Calculated properties

Task: estimate the r²SCAN result for tantalum chromium carbide (Ta2Cr2C3) (C2/m, no. 12).
Answer: ωp,min over all directions 1.83 eV, maximum directional plasma frequency ωp,max 2.77 eV, plasma energy along the a direction 2.57 eV, b-axis plasma frequency 2.77 eV, ωp (E ∥ c) 1.90 eV and Fermi velocity (RMS average) 2.76 10⁵ m/s